Calculated properties

underdense amorphous InGaZnO$_4$ of density 5.53 g/cm³, In atom (neighbours O at 2.00, 2.08, 2.14, 2.15 and 2.65 Å; nearest metal In at 3.11 Å; 4.82 Å from the defect) at an O vacancy (charge +1; the missing O was bonded to 2 Ga and 3 Zn; nearest metals Ga at 1.6 Å, Zn at 2.3 Å, Zn at 2.4 Å, Ga at 2.4 Å and Zn at 2.4 Å) by DFT-r2SCAN (remark: not checked against measurements; a learned potential made the glass; this method's Ga and In couplings were 30 to 70% too small in two measured radicals; the isotropic part lacks core polarization; this form is never the stable one in HSE06) => isotropic ¹¹⁵In HFCC 68.1 MHz, ¹¹⁵In hyperfine interaction along the principal axis of weakest coupling 67.1 MHz, principal ¹¹⁵In hyperfine coupling constant of intermediate magnitude 67.3 MHz, largest-magnitude principal value of the ¹¹⁵In hyperfine tensor 70.0 MHz